Simulation summary

| Formula | Space group | System | Theory | Remark | ¹¹⁵In hyperfine A-tensor eigenvalue with the smallest absolute value [MHz] | Principal ¹¹⁵In hyperfine coupling constant of intermediate magnitude [MHz] | ¹¹⁵In hyperfine A-tensor eigenvalue with the largest absolute value [MHz] |
|---|---|---|---|---|---|---|---|
| monoclinic indium gallium zinc oxide (InGaZnO4) | P2/m, #10 | N_{O}-N_{O} complex, Ga and Zn ordered in rows, charge +3, spin 1/2, on the O site with 2 Ga and 2 Zn at a mean 1.99 Å and the O site with 1 Ga and 3 In at a mean 2.15 Å, about Cs symmetry, nucleus: In with 6 O at 2.10 to 2.40 Å and 1 N at 2.35 Å, 2.35 Å from the atom with the most spin | HSE06 hybrid DFT | the isotropic part lacks core polarization | 93.6 | 96.2 | 152 |
| bixbyite diindium trioxide | - | Mg_{In}, charge +1, spin 1, on the In site with 6 O at a mean 2.19 Å, about C1 symmetry, nucleus: In with 5 O at 2.08 to 2.20 Å, 2.53 Å from the atom with the most spin | HSE06 hybrid DFT | a lower, rearranged state exists; the isotropic part lacks core polarization | -129 | -132 | -134 |